formula	case	theory	remark	adsorption energy of the reacted state relative to the gas-phase molecule (negative if exothermic) [eV]
W(NtBu)2(NMe2)2 adsorbed on bare Mo(110)	coverage 0.65 per nm², reacted: split into WC10H24N3 (on Mo) and C2H6N (on Mo), 1 W-N bond opened	vdW-DF2	the same calculation in r2SCAN+rVV10 missed its lab check; other products may be lower	-3.00
GaMe3 adsorbed on bare Si0.5Ge0.5(100), with buckled dimers (p(2×2))	coverage 0.82 per nm², reacted: split into GaC2H6 (on Ge) and CH3 (on Si), 1 Ga-C bond opened	HSE06-D3//r2SCAN+rVV10	the same calculation in r2SCAN+rVV10 missed its lab check; one random arrangement of the alloy	-2.72
SiHCl3 adsorbed on the clean, buckled-dimer Si(100)-p(2×2) surface	coverage 0.85 per nm², reacted: split into SiHCl2 (on Si) and Cl (on Si), 1 Si-Cl bond opened	ωB97M-V//r2SCAN+rVV10	the same calculation in r2SCAN+rVV10 missed its lab check; other products may be lower	-2.61
SiH4 adsorbed on the clean Pt(111) surface	coverage 0.94 per nm², reacted: split into SiH (on Pt) and 3 × H (on Pt), 3 Si-H bonds opened	r2SCAN+rVV10	this method missed its lab check	-3.85
PH3 over Ru(0001) partly covered by a (2×2) O adlayer of one-quarter monolayer in hcp threefold hollows	coverage 0.99 per nm², reacted: split into PH2 (on Ru) and H (on Ru), 1 P-H bond opened	RPBE	not checked against measurements; other products may be lower	-1.12
Ta(NtBu)(NEt2)3 adsorbed on hydroxylated anatase TiO2(001), with 4.7 terminal OH per nm²	coverage 0.39 per nm², reacted: TaC16H40N4 (with H from the surface, unbound)	r2SCAN+rVV10	not checked against measurements; the real surface's reconstruction is left out; other products may be lower	-2.04
OH on the clean TiN(111) surface, Ti-terminated	coverage 1.08 per nm², reacted: split into O (on Ti) and H (on Ti), 1 O-H bond opened	RPBE	the same calculation in r2SCAN+rVV10 missed its lab check; the slab's magnetism is unchecked; other products may be lower	-6.78
HfCl4/a-SiO2 with 4.1 surface Si-CH3 groups per nm²	coverage 0.69 per nm², reacted: split into HfCl3 (on O) and Cl (on Si), 1 Hf-Cl bond opened	RPBE-D3//r2SCAN+rVV10	not checked against measurements; one small patch, and a learned potential made the glass; other products may be lower	-1.48
HexSH adsorbed on bare θ-TaN(0001), ending in Ta	coverage 1.12 per nm², reacted: split into C6H13S (on Ta) and H (on Ta), 1 S-H bond opened	r2SCAN+rVV10	this method missed its lab check; the surface is metastable, as it has a lower form; other products may be lower	-5.23
Al(CH3)3 adsorbed on the bare Ni(111) surface	coverage 1.20 per nm², reacted: split into AlCH3 (on Ni) and 2 × CH3 (on Ni), 2 Al-C bonds opened	r2SCAN+rVV10	this method missed its lab check; counts from the monomer, though the vapour can be largely dimers; other products may be lower	-2.45
SiCl4 adsorbed on bare In0.5Ga0.5As(110)	coverage 0.69 per nm², reacted: split into SiCl3 (on As) and Cl (on Ga), 1 Si-Cl bond opened	rev-vdW-DF2//r2SCAN+rVV10	the same calculation in r2SCAN+rVV10 missed its lab check; the alloy is an ordered stand-in; other products may be lower	-1.18
MoO2Cl2 adsorbed at the bare (010) face of β-Ga2O3	coverage 0.73 per nm², reacted: split into MoO2Cl (on Ga and O) and Cl (on Ga), 1 Mo-Cl bond opened	HSE06-D3//r2SCAN+rVV10	not checked against measurements; the surface is metastable, as it has a lower form; other products may be lower	-4.46
SiMe3Cl adsorbed on fluorinated bixbyite In2O3(111), with 3.4 bridging F per nm²	coverage 0.56 per nm², reacted: split into SiC3H9F (with F from the surface, unbound) and Cl (on In), 1 Si-Cl bond opened	HSE06-D3//r2SCAN+rVV10	not checked against measurements; other products may be lower	-2.11
atomic H adsorbed on Ge(111), with one H on each top Ge atom	coverage 0.80 per nm², reacted: H2 (with H from the surface, unbound)	HSE06-D3//r2SCAN+rVV10	not checked against measurements; other products may be lower	-1.44
Ta(NMe2)5 adsorbed on hydroxylated monoclinic HfO2(-111), with 2.3 terminal OH and 2.3 bridging OH per nm²	coverage 0.76 per nm², reacted: TaC10H31N5 (with H from the surface, on Hf and O)	HSE06-D3//r2SCAN+rVV10	not checked against measurements; other products may be lower	-2.50
SbCl3 adsorbed on the clean Cu(111) surface	coverage 1.14 per nm², reacted: split into Sb (on Cu) and 3 × Cl (on Cu), 3 Sb-Cl bonds opened	vdW-DF2	the same calculation in r2SCAN+rVV10 missed its lab check; other products may be lower	-1.96
H2O2 adsorbed on bare W(110)	coverage 0.88 per nm², reacted: split into 2 × OH (on W), 1 O-O bond opened	r2SCAN+rVV10	this method missed its lab check; other products may be lower	-6.57
Si2Cl6 adsorbed on bare α-Al2O3(0001)	coverage 0.73 per nm², reacted: split into Si2Cl5 (on Al and O) and Cl (on Al), 2 Si-Cl bonds opened and 1 Si-Cl bond formed	HSE06-D3//r2SCAN+rVV10	not checked against measurements; other products may be lower	-3.58
hexafluoroacetylacetone (enol) adsorbed on hydroxylated bixbyite Y2O3(111), with 3.1 bridging OH per nm²	coverage 0.52 per nm², reacted: split into C5HO2F6 (on Y) and H (on O), 1 O-H bond opened	RPBE-D3//r2SCAN+rVV10	not checked against measurements; other products may be lower	-2.62
MoO2Cl2 on the unpassivated (10-10) face of wurtzite ZnO	coverage 0.75 per nm², reacted: split into MoO2Cl (on O and Zn) and Cl (on Zn), 1 Mo-Cl bond opened	HSE06-D3//r2SCAN+rVV10	not checked against measurements; other products may be lower	-3.35
HCl on F/H-terminated GaN(10-10) (one F atop every surface Ga, one H atop every surface N)	coverage 1.01 per nm², reacted: split into Cl (on Ga) and HF (with F from the surface, unbound), 1 Cl-H bond opened	r2SCAN+rVV10	not checked against measurements; other products may be lower	-0.85
H2S on NH2/H-terminated AlN(10-10), one NH2 per top Al and one H per top N	coverage 1.08 per nm², reacted: split into SH (unbound) and H (on N), 1 S-H bond opened	HSE06-D3//r2SCAN+rVV10	not checked against measurements; other products may be lower	-0.75
AsH3 adsorbed on the clean Co(0001) surface	coverage 1.19 per nm², reacted: split into As (on Co) and 3 × H (on Co), 3 As-H bonds opened	r2SCAN+rVV10	this method missed its lab check; other products may be lower	-3.52
Ti(OiPr)4 adsorbed on bare monoclinic ZrO2(-111)	coverage 0.56 per nm², reacted: split into TiC9H21O3 (on O and Zr) and C3H7O (on Zr), 1 Ti-O bond opened	rev-vdW-DF2//r2SCAN+rVV10	not checked against measurements; other products may be lower	-3.18